Computed values

| Compound | Space group | Case | experimental value | Functional | Remark | Result |
|---|---|---|---|---|---|---|
| a-HfO2 with a surface OH coverage of 6.7 per nm² | - | reaction O-[C3H7Cl2Si]* + Hf(NMe2)4 → O-Hf(NMe2)3* + [C3H7Cl2Si]NMe2* (Hf(NMe2)4 = tetrakis(dimethylamido)hafnium) at a full inhibitor layer of trichloro(propyl)silane (bound by Si(nPr)Cl3 + H* → SiC3H7Cl2* + HCl; 2.5 per nm²), 1.19 nm² supercell, gas pressure 10 Pa | - | transition-state theory on r²SCAN+rVV10 | not checked against measurements; one patch of a glass that a learned potential made; other bonds change too; with estimated vibrations | log10(r_net / s⁻¹) per site at 150 °C, competing reactions neglected -28.0; log10(r_net / s⁻¹) per site at 250 °C, competing reactions neglected -23.9; log10(r_net / s⁻¹) per site at 350 °C, competing reactions neglected -21.3 |
| the reaction cyclo[C(CH)CCCHCH]* → CHCCHCHCC* on Si-terminated PtSi(011) (axes b < a < c) | - | - | - | optB88-vdW//rev-vdW-DF2 | not checked against measurements | energy change of the surface reaction, each species adsorbed on its own 0.55 eV |
| metathesis reaction CrO2Cl2 + AlH3 → CrH(O)2Cl + AlH2Cl in the gas phase | - | - | - | ωB97X-D3(BJ) | - | entropy of activation at 298 K and 1 bar (singlet pathway, from separated reactants) -136.6 J/(mol K); zero-point vibrational energy contribution to the enthalpy of activation from separated reactants along the singlet path 6.4 kJ/mol |
| single Ru atom on freestanding pristine monolayer InSe | - | - | - | HSE06+rVV10 on r²SCAN+rVV10 geometries | not checked against measurements; may not be converged | penetration barrier through the sheet from the most stable site 2.97 eV |
| monoclinic ZrO2, space group P21/c, with Zn on 3.12% and Mo on 3.12% of cation sites | - | fully relaxed Zr30ZnMoO64 supercell, one special quasi-random structure | - | PBEsol | not checked against measurements | pseudocubic lattice parameter, shortest axis 5.118 angstrom; intermediate pseudocubic lattice parameter 5.199 angstrom; pseudocubic long-axis length 5.288 angstrom |
| amorphous SiO2 surface with 4.1 OH nm⁻² | - | etch step (*O)2Si(OH)2 + H2O(g) → (*O)Si(OH)3 + *OH (H2O breaking the Si-O back bond), reactant-state bonds at one Si centre: r(Si–O) = 1.60/1.63/1.64/1.64 Å, cell area = 1.45 nm² | - | rev-vdW-DF2//r²SCAN+rVV10 | r2SCAN+rVV10 missed its lab check on barriers; a higher saddle may lie on the way; one patch of a glass that a learned potential made; one site of one small amorphous model; the surface is metastable, as it has a lower form | intrinsic barrier from the adsorbed state 1.19 eV; TS energy relative to separated reactants 0.65 eV |
| pristine Co(0001) | - | surface Co atom (bonded to 9 Co, and to Cl of the adsorbate; level with the adsorbate-free surface's top heavy atom; one of 6 alike) beside reacted Si(nPr)Cl3 (split into C3H7ClSi (on Co) and 2 × Cl (on Co)), coverage = 1.19/nm2 | - | RPBE ΔSCF on r²SCAN+rVV10 geometries | its lab check passed, but had no case like this; its calibration, in a metal, may not carry over; other products may be lower; about the mean of a spin-split line | cobalt 2p3/2 electron binding energy below the Fermi level after calibration against a single experimental peak 778.08 eV |
| a 4-atom Cu cluster on bare β-Si3N4(0001) | - | lowest form found, unreacted with the surface | - | rev-vdW-DF2 | the same calculation in r2SCAN+rVV10 missed its lab check; the surface is metastable, as it has a lower form | cluster binding energy per atom vs. separated adatoms on the surface (positive = bound) 0.27 eV; energy to remove one atom from the cluster as an isolated adatom 0.55 eV; excess energy per atom relative to the bulk metal 0.21 eV; per-atom atomization energy of the supported cluster, to free atoms and the bare surface 3.39 eV; reaction energy for dissociation into adsorbed fragments of 2 and 2 atoms 0.35 eV |
| gaseous Si(NH2)4 | - | name: tetraaminosilane | - | binary-encounter-Bethe (BEB) theory on Hartree-Fock orbitals with an ωB97M-V threshold | not checked against measurements | peak electron-impact total ionization cross section (TICS) 13.3 Å²; energy of the electron-impact ionisation cross-section maximum 77 eV |
| TiSi2 | Fddd | Ru_Ti defect, cell axes in order of increasing length a, b, c | - | r²SCAN | not checked against measurements | defect formation energy relative to the lowest-energy Ru site at the Ti-rich limit where a native defect becomes spontaneous 0.00 eV; defect formation energy relative to the lowest-energy Ru site at the Si-rich limit where a native defect becomes spontaneous 0.00 eV; formation energy relative to the most stable Ru site, at the midpoint of the chemical potential range 0.00 eV |
| gas-phase reaction BiCl → Bi + Cl | - | - | - | CCSD(T)//PBE0-D3(BJ) | not checked against measurements; spin-orbit coupling is treated only roughly | bond dissociation enthalpy (BDE) at 298 K 280.5 kJ/mol |
| stack of amorphous HfO2 on monolayer WS2 | - | interface number 1 | - | HISS | one small model of the interface; the same calculation in HSE06 missed its lab check | valence band offset (VBM of monolayer WS2 less that of amorphous HfO2) 1.71 eV; conduction band offset (CBM of amorphous HfO2 less that of monolayer WS2) 2.49 eV |
| bare TiN(100) versus amorphous SiO2 with 4.1 OH per nm² | - | initial uptake of bis(tert-butylimido)bis(dimethylamido)molybdenum after the inhibitor butylphosphonic acid (100 Pa; a full layer wherever it stays), precursor at 10 Pa | - | transition-state theory on rev-vdW-DF2//r²SCAN+rVV10 (no better than guessing on published processes) | this method missed its lab check on sticking probabilities; first steps on ideal surfaces, not a film's selectivity; one patch of a glass that a learned potential made; the slab has a lower form; this approach missed its lab check on selectivity; uptake on SiO2 is rough; uptake on TiN(100) is rough | log₁₀ of the uptake-rate ratio of TiN(100) to SiO2 at 150 °C -114.1; log₁₀ of the uptake-rate ratio of TiN(100) to SiO2 at 250 °C -92.3; log₁₀ of the uptake-rate ratio of TiN(100) to SiO2 at 350 °C -77.4 |
| unsupported (11-20) nanosheet of 5 cation layers taken from the wurtzite polymorph of GaN (P6_3mc) | - | bare surfaces | - | r²SCAN+rVV10 | not checked against measurements | cation Bader charge averaged over cation layer 1 on both sides (layer 1 = outermost) 1.52 e; cation Bader charge averaged over cation layer 2 on both sides (layer 1 = outermost) 1.62 e; cation Bader charge averaged over cation layer 3 on both sides (layer 1 = outermost) 1.60 e |
| Si3H8* → SiH3SiH2* + SiH3* on Si-terminated IrSi(011) (b < a < c) | - | - | - | optB88-vdW//rev-vdW-DF2 | not checked against measurements; an adsorbate has partly split | energy change of the surface reaction, each species adsorbed on its own -2.67 eV |
| the reaction Si2H6* → SiH3SiH2* + H* on Si-terminated CoSi2(111) precovered with 6.3 CH2CHCH2 per nm² | - | 1.12 nm² cell | - | harmonic transition-state theory on RPBE//rev-vdW-DF2 | the surface itself rearranges; the search may have missed a lower arrangement of the layer; the barrier may be too low, as DFT didn't follow the whole path; a lower path may have been missed | log10 of the probability of reaction per impinging gas molecule at 300 °C, provided the layer does not block it -28.5 |
| Fe (single atom) / free-standing 1L h-BN with one V_B | - | - | - | rev-vdW-DF2 on r²SCAN+rVV10 geometries | not checked against measurements; leaving the opening costs more | penetration barrier through the sheet from the landing site 0.96 eV |
| gas-phase dissociative electron attachment e⁻ + Ni(CO)2(py) → Ni(CO)(py)⁻ + CO | - | py: pyridine | - | B2GP-PLYP-D3(BJ)//ωB97X-D3(BJ) | not checked against measurements; the double hybrid and the other functionals disagree; spin-contaminated; an electronic state is unsure | minimum energy thermochemically required for the reaction at 0 K 3.03 eV |
| V_O near the HfO2/Si(001) interface | - | in a-HfO2 at a distance of 6.5 Å from interface 1, where the upper Si(001) surface meets HfO2, at a position bonded to 3 Hf | - | HSE06 | one site in one model; one charge is only metastable; this method missed its lab check | E(+1/0) − EV, with EV of Si 1.37 eV; separation of the Si conduction-band bottom from the +1/0 charge-state transition level, E_CBM − ε -0.24 eV; thermodynamic transition level ε(+1/0) relative to the valence band maximum of amorphous HfO2 3.76 eV; depth of the (+1/0) defect level below the conduction band edge of amorphous HfO2 1.80 eV |
| bare Mo(110) surface | - | reaction ZnEt2 → C4H9Zn* + H* (by C-H scission; ZnEt2 = diethylzinc) at a full inhibitor layer of (dimethylamino)trimethylsilane (bound by SiMe3(NMe2) → SiC5H14N* + ½ H2; 2.0 per nm²), 1.54 nm² supercell, gas pressure 10 Pa | - | transition-state theory on optB88-vdW//r²SCAN+rVV10 | not checked against measurements; an unconfirmed saddle; the inhibitors move aside, over an unknown barrier; with estimated vibrations | activation energy of the reaction from the adsorbed state, from the local Arrhenius slope at 250 °C 0.47 eV; log10 of the first-order rate constant for reaction of the adsorbed species, in s⁻¹, at 250 °C 8.7; log10 of the probability of reaction per gas-surface collision at 250 °C -0.2 |
| Al | Fm-3m | - | electron–phonon coupling constant 0.4 | RPBE | not checked against measurements | electron-phonon coupling constant λ 0.443; transport e-ph coupling strength λtr 0.362; ω_log 23.8 meV |
| a-Al2O3 with a surface OH coverage of 7.2 per nm² | - | reaction Hf(OtBu)4 → Hf(OtBu)3* + OtBu* (Hf(OtBu)4 = tetrakis(tert-butoxo)hafnium), 2.22 nm² supercell | - | optB88-vdW//r²SCAN+rVV10 | not checked against measurements; one patch of a glass that a learned potential made; other bonds change too; the slab has a lower form | ΔEr for forming the adsorbed products from the non-interacting reactants, with the surface annealed -2.16 eV |
| the reaction AlH3Cl* → AlH3* + Cl* on Ir(111) | - | - | - | rev-vdW-DF2 | the barrier may be far too high, as the path may not begin at the reactant's lowest pose | Al-Cl bond length in the transition state (breaking bond) 3.03 angstrom; absolute value of the transition-state imaginary frequency, frozen slab 89 cm⁻¹; Bader charge on the adsorbate in the transition state (net) 0.65 e; zero-point energy correction to the forward activation energy -0.02 eV |
| CuAl | C2/m | Si_Al defect, 2d Wyckoff site of Al, cell setting with β = 125° | - | PBEsol | not checked against measurements | defect formation energy relative to the lowest-energy Si site at the Cu-rich limit where a native defect becomes spontaneous 0.00 eV; defect formation energy relative to the lowest-energy Si site at the Al-rich limit where a native defect becomes spontaneous 0.15 eV; formation energy relative to the most stable Si site, at the midpoint of the chemical potential range 0.00 eV |